formula, symmetry, system, method, remark, result
ZrPtGa, P6_3/mmc, -0.75% uniaxial strain along [11-20], HSE06, -, electronic density of states near the Fermi level (within about 0.2 eV) 0.510 states/eV per atom; elastic strain energy 0.654 meV per atom; uniaxial stress (tension positive) -1.774 GPa
LuNiAs, P6_3/mmc, -, HSE06, doubtful, electronic density of states near the Fermi level (within about 0.2 eV) 0.253 states/eV per atom
LaRu2Al2B, P4/mmm, -, HISS, -, electronic density of states near the Fermi level (within about 0.2 eV) 0.272 states/eV per atom
VB2, R-3m, on the lattice of WB2, r²SCAN-L, -, electronic density of states near the Fermi level (within about 0.2 eV) 0.578 states/eV per atom; Fermi velocity averaged over the Fermi surface 3.758 10⁵ m/s
CaPbScIn, F-43m, -, r2SCAN, -, electronic density of states near the Fermi level (within about 0.2 eV) 0.664 states/eV per atom; Fermi velocity averaged over the Fermi surface 5.563 10⁵ m/s
MnPd2PtO6, Cmmm, +1.5% biaxial strain in the (001) plane, PBEsol, -, electronic density of states near the Fermi level (within about 0.2 eV) 0.417 states/eV per atom; spin polarization near E_F -43.74 %; maximum site-projected spin moment 3.265 μB; elastic strain energy 2.258 meV per atom; mean biaxial stress (tension positive) 2.225 GPa
WGe2, I4/mmm, "+1.5% uniaxial strain along [100], other dimensions held", BEEF-vdW, -, electronic density of states near the Fermi level (within about 0.2 eV) 0.306 states/eV per atom; Fermi velocity averaged over the Fermi surface 4.360 10⁵ m/s; elastic strain energy 3.172 meV per atom; uniaxial stress (tension positive) 4.511 GPa
InSnO2, R-3m, -, rSCAN, -, electronic density of states near the Fermi level (within about 0.2 eV) 0.113 states/eV per atom